Q: What does r²SCAN give for Sr6Ru3O14 (space group P3)?
A: The density is 4.90 g cm⁻³, the formation energy ΔEcp relative to the most competing phases is 99 meV atom⁻¹ and the E_coh is 5.19 eV atom⁻¹.

Task: estimate the HSE06+D3 result for TlAuBr3 (space group Cmc21).
Answer: density 6.73 g cm⁻³ and formation energy ΔEcp relative to the most competing phases 36 meV atom⁻¹

Task: estimate the HSE06 result for In7TiV8O32 (space group C2/m).
Answer: density 4.55 g cm⁻³ and formation energy ΔEcp relative to the most competing phases 26 meV atom⁻¹

Q: What does r²SCAN+rVV10 give for MgB (space group R-3m)?
A: The density is 2.32 g cm⁻³, the formation energy ΔEcp relative to the most competing phases is 14 meV atom⁻¹, the E_coh is 4.18 eV atom⁻¹ and the density of states at the Fermi level is 0.23 per eV per atom.

Q: What does r²SCAN+rVV10 give for Sc3SbTe3 (space group I4132)?
A: The density is 5.34 g cm⁻³, the formation energy ΔEcp relative to the most competing phases is 8 meV atom⁻¹, the E_coh is 4.62 eV atom⁻¹ and the density of states at the Fermi level is 0.06 per eV per atom.

Task: estimate the r²SCAN result for NaAu4Ga2 (space group P21/c).
Answer: density 12.31 g cm⁻³, formation energy ΔEcp relative to the most competing phases -6 meV atom⁻¹, E_coh 3.22 eV atom⁻¹ and density of states at the Fermi level 0.20 per eV per atom

Task: estimate the r²SCAN+rVV10 result for L-Mg2NF.
Answer: density 3.12 g cm⁻³, formation energy ΔEcp relative to the most competing phases 1 meV atom⁻¹ and E_coh 4.39 eV atom⁻¹
Experiment gives it a density of 3.07 g/cm³ (tetragonal, X-ray density, powder X-ray diffraction).

Task: estimate the r²SCAN+rVV10 result for CsIn5S8 (space group C2/m).
Answer: density 4.77 g cm⁻³, formation energy ΔEcp relative to the most competing phases -4 meV atom⁻¹ and E_coh 3.66 eV atom⁻¹

Task: estimate the r²SCAN result for URh2Sn (space group Pnma).
Answer: density 12.32 g cm⁻³, formation energy ΔEcp relative to the most competing phases -35 meV atom⁻¹, E_coh 5.57 eV atom⁻¹ and density of states at the Fermi level 0.51 per eV per atom

Task: estimate the optB86b-vdW result for ScSe3 (space group P21/m).
Answer: density 5.05 g cm⁻³, formation energy ΔEcp relative to the most competing phases 111 meV atom⁻¹ and density of states at the Fermi level 0.48 per eV per atom

Q: What does r²SCAN+rVV10 give for LaBN2 (space group P-1)?
A: The density is 5.85 g cm⁻³, the formation energy ΔEcp relative to the most competing phases is -13 meV atom⁻¹ and the E_coh is 6.65 eV atom⁻¹.

Task: estimate the r²SCAN result for Nd3BiO6 (space group Ia-3).
Answer: density 7.11 g cm⁻³ and formation energy ΔEcp relative to the most competing phases 42 meV atom⁻¹